Computed values

formula  space group  case  measured  functional  remark  net magnetization [μB per atom]
PtNi  R-3m  -  PtNi (disordered, Fm-3m): saturation moment per atom 0.25 μB (disordered, vibrating sample magnetometer)  TM  -  0.51
Hf2TiAu9  P-3m1  -  -  r²SCAN  -  0.18
W2CoIr3  R-3m  same cell size and shape as Nb2CoIr3  -  GGA-PBEsol  -  0.24
Eu2Rh4AsP3  Amm2  -  -  GGA-PBEsol  -  1.34
Mn5S2Te3  R3m  same cell size and shape as Zn5S2Te3  -  HSEsol  -  2.50
NiY2SiO6  R-3  -  -  HSE06  -  0.20
ScCo2Pb  Fm-3m  -  -  LDA  -  0.26
GdPb3  R-3m  -  -  HSE06  -  1.81
Sn2MoS2Se4  P-3m1  -  -  r2SCAN+rVV10  doubtful: two programs disagree under rVV10  0.22
EuIrGe2  R-3m  -  -  optB86b-vdW+U  -  1.74
Cs2VMnF6  Fm-3m  on the lattice of Rb2VMnF6  -  LDA  -  0.20
Gd2In  P6_3/mmc  -  -  PBEsol+SOC  -  4.96